Simulation summary

Task: estimate the r2SCAN result for Pt substituting for Au in Heusler ZrAu2In (Fm-3m) (1 in 16).
Answer: density of electronic states g(E) within roughly 0.4 eV on either side of the Fermi level 0.300 states/eV per atom

Q: What does r2SCAN+D3(BJ) give for the point defect V_Ag× in Ag₂PdO₂ (No. 12) (35-atom cell, from the pure elements) (remark: doubtful: it includes the strain energy of another functional's geometry)?
A: The formation enthalpy is 1.2 eV.